{"compound": "HfO₂", "space_group": "Pca2₁, #29", "system": "substitutional S impurity at the O site (S(O)), at the 4a Wyckoff position with 3 Hf + 1 O neighbours, average distance 2.21 Å", "method": "DD-RSH-CAM", "remark": "this charge state isn't settled", "distance from the S atom to its nearest neighbour, Hf (charge -2) [Å]": 2.39, "displacement of the S atom from the lattice site (charge -2) [Å]": 0.36, "distance from the S atom to its nearest neighbour, Hf (charge -4) [Å]": 2.40, "displacement of the S atom from the lattice site (charge -4) [Å]": 0.39}